- K₂Hg₂IrO₆ in C2/m: HSE06 calculated band-gap energy 2.1 eV
- SrGa₂Ge₂ in P3̄m1: HSE06 calculated band-gap energy 0.0 eV
- Na2UO4 in Pccn: HSE06 calculated band-gap energy 4.0 eV
- K₃DyOs₂O₉ in P3̄m1: HSE06 (remark: 4f levels left out) calculated band-gap energy 0.0 eV
- InGa₂Te₃ in C2/m: HSE06 calculated band-gap energy 1.6 eV
- Cu₂Ag₂Au₅ in C2/m: r2SCAN calculated band-gap energy 0.0 eV
- CuP₄Se₃I in Cmce: HSE06 calculated band-gap energy 1.8 eV
- K₂U₃SnS₈ in R3m: HSE06 calculated band-gap energy 2.2 eV
- Au₈Zn in Immm: r2SCAN calculated band-gap energy 0.0 eV
- K5V3Br12 in P-62m: HSE06 calculated band-gap energy 0.0 eV
- Y₆SnS₅ in C2/m: r2SCAN calculated band-gap energy 0.0 eV
- C₁₆H₁₀N₂OS in P1̄: r2SCAN+rVV10 calculated band-gap energy 1.8 eV
- Na₂CaCeSe₄ in P2/m: HSE06 calculated band-gap energy 1.7 eV
- Cm₂TeS₂ in P3̄m1: r2SCAN+rVV10 calculated band-gap energy 1.9 eV
- Ba₂(O₂)F₂ in C2/m: HSE06 calculated band-gap energy 4.9 eV
- LaTiSbO₆ in Pna2₁: HSE06 calculated band-gap energy 4.3 eV
- SmPdAs in P63mc: HSE06 (remark: 4f levels left out) calculated band-gap energy 0.0 eV
- La₄Ce₃AcN₈ in R3̄m: HSE06 calculated band-gap energy 0.0 eV
- Hf₂Sn in Pnma: r2SCAN calculated band-gap energy 0.0 eV
- CoV2O6 in P21/c: r2SCAN+U calculated band-gap energy 1.9 eV
- Cs₂PbPdCl₆ in Fm3̄m: HSE06 calculated band-gap energy 1.6 eV
- K4Au2BiAs in Amm2: HSE06 calculated band-gap energy 1.5 eV
- CsNa₂TaO₄ in I4̄2m: HSE06 calculated band-gap energy 5.3 eV
- La₂(CN₂)NI in Cmmm: HSE06 calculated band-gap energy 2.5 eV